Compound & Symmetry & Functional & Result \\
\hline
KCeVCl6 & P-31c & r2SCAN+U+rVV10 shifted to the HSE06 gap & RI (long-wavelength limit) 1.64; electronic contribution to the dielectric constant 2.68; RI at 589 nm 1.66; long-wavelength Δn 0.038; Δn(589 nm) 0.043; Abbe number (ν$_d$) 48 \\
SnBeAsP & No. 24 & r2SCAN & mean Bader atomic volume of beryllium 2.5 Å^3; mean Bader atomic volume of tin 22.5 Å^3; mean Bader atomic volume of arsenic 30.0 Å^3; mean Bader atomic volume of phosphorus 29.0 Å^3 \\
Pu(SO4)(TeO3) & P21/c & r2SCAN+rVV10 & bulk modulus divided by modulus of rigidity 1.58; longitudinal acoustic velocity 4.11 km s⁻¹; shear-wave speed c$_s$ 2.41 km s⁻¹; average acoustic velocity 2.67 km s⁻¹; Debye characteristic temperature 338 K; minimum lattice thermal conductivity 0.90 W/m-K \\
Er$_3$CuGeS$_7$ & P6$_3$ & r2SCAN & number of electrons in occupied 5d states per Er atom 1.8; number of electrons in occupied 3d states per Cu atom 9.7; mean energy of the filled copper 3d states measured from the valence band edge -1.83 eV; number of electrons in occupied 4s states per Ge atom 1.2; mean energy of the filled germanium 4s states measured from the valence band edge -10.41 eV; number of electrons in occupied 4p states per Ge atom 2.2 \\
Ga$_3$NiMg$_3$ & No. 12 & r2SCAN & ρλ along the worst axis 19.6 ×10⁻¹⁶ Ω m² \\
BaSr3Si2 & Pmc21 & r2SCAN & dE_g/dP -43.9 meV/GPa; computed derivative of the band gap with respect to ln V 1.30 eV; computed volume deformation potential of the minimum direct band gap 1.30 eV; bulk modulus of elasticity 29.6 GPa \\
Pa$_2$O$_2$Se & No. 164 & r2SCAN & ε$_2$ at 3 eV excluding the intraband (Drude) term 2.9; ε$_2$ at 5 eV excluding the intraband (Drude) term 6.3 \\
Ni$_7$Y$_3$Si$_4$ & No. 12 & r2SCAN & ε$_2$ at 0.5 eV excluding the intraband (Drude) term 87; ε$_2$ at 0.75 eV excluding the intraband (Drude) term 50; ε$_2$ at 1 eV excluding the intraband (Drude) term 29; ε$_2$ at 1.25 eV excluding the intraband (Drude) term 25; ε$_2$ at 1.5 eV excluding the intraband (Drude) term 27; ε$_2$ at 2 eV excluding the intraband (Drude) term 20 \\
CuTl$_3$O$_2$ & No. 58 & r2SCAN & r2SCAN E$_g$ w/o SOC 0.17 eV \\
Rh$_5$SrAs$_2$ & No. 71 & r2SCAN & DOS(E$_F$) 0.51 per eV per atom \\
NiY$_2$As$_2$ & No. 194 & r2SCAN & B$_0$ 102 GPa \\
Mg$_2$BaO$_3$ & No. 71 & r2SCAN & Bader partial charge averaged over Ba sites 1.50 e; Bader partial charge averaged over Mg sites 1.73 e; Bader partial charge averaged over O sites -1.65 e \\